According to DFT (r2SCAN), MnCrV₂ (P4/mmm, no. 123) has an electric field gradient asymmetry η at the manganese nucleus of 0.00, a magnitude of e²qQ/h at the Mn site of 12.2 MHz and a highest ν_NQR(Mn) of 3.67 MHz.